DFT results

Crystal, Space group, Theory, Result
Cs₃HSe₂O₈, "C2/m, #12", r²SCAN, me* at 8° from [101] 0.54 m0; me* at 8° from [10−1] 0.57 m0; effective electron mass in the b direction 0.63 m0
Ga₆CoY, "P4/mmm, #123", r²SCAN, reflectivity at 450 nm 55 %; reflectivity at 550 nm 57 %; reflectivity at 633 nm 58 %; reflectivity at 650 nm 58 %
FeGdNaH₆, "F-43m, #216", HSE06, theoretical energy band gap 3.80 eV
Sr4GeN4, P21/c, r²SCAN, convex hull distance ΔE_hull 0.0 meV atom⁻¹; crystal binding energy relative to isolated atoms 4.15 eV atom⁻¹; density 4.83 g/cm3
La4IrSn, C2/c, r²SCAN, Sn-site Vzz 5.56 ×10²¹ V/m²; quadrupole asymmetry parameter for tin 0.13
BiMg₃, "I4/mmm, #139", r²SCAN, hyperbolic bandwidth 0.00 eV; average imaginary part of the interband relative permittivity (800–2500 nm) 33
SrCdO₂H₂Cl₂, "P3m1, #156", HSE06, theoretical Eg^dir 4.92 eV; theoretical electronic band gap Eg with SOC included 4.74 eV
IrCo₄Nb, "F-43m, #216", r²SCAN, d ln M/d ln V 0.79; hydrostatic bulk modulus 242 GPa
SnIr₂Hf₂, "P4/mbm, #127", r²SCAN, DOS at the Fermi level (SOC included) 0.16 per eV per atom
K2TaTe3O12, R-3m, r²SCAN, reflectivity at 450 nm 8 %; reflectivity at 550 nm 7 %; reflectivity at 633 nm 5 %; reflectivity at 650 nm 5 %
LuAM (Al₂Lu₄O₉), -, r²SCAN, pressure coefficient of the band gap dE_g/dP 18.7 meV/GPa; theoretical band gap volume deformation potential -2.83 eV; theoretical dE_g^dir/d ln V -2.83 eV; hydrostatic bulk modulus 151 GPa
Ga₂Pt₄Y₃, "C2/m, #12", r²SCAN, occupation n_4d per Y atom 1.9; barycentre of the filled part of the Y 4d band referenced to the Fermi energy -2.87 eV; occupation n_5d per Pt atom 9.0; barycentre of the filled part of the Pt 5d band referenced to the Fermi energy -3.40 eV; occupation n_4s per Ga atom 1.2; barycentre of the filled part of the Ga 4s band referenced to the Fermi energy -6.90 eV